r2SCAN+rVV10 predicts that hydroxylated monoclinic ZrO₂(-111) (4.5 bridging OH per nm²) with adsorbed WF₆ (non-dissociative adsorption, θ = 0.75 nm⁻²) (remark: a bond of the surface opens) has a shortest bond from adsorbate F to surface Zr of 2.11 Å, a shortest bond from adsorbate W to surface O of 1.96 Å, a shortest hydrogen bond (O-H···F, from the surface's H to the acceptor) of 1.82 Å and a largest change in W-F bond length on adsorption of 0.292 Å.